First-principles data

[hybrid DFT (HSE06)] monoclinic Zn7BeSi4O16 (P2, no. 3): calculated band gap = 4.83 eV
[DFT (r2SCAN)] MgB2C2 (I4/mcm): density = 2.55 g/cm³, energy above competing phases = 150 meV/atom, cohesive energy = 5.94 eV/atom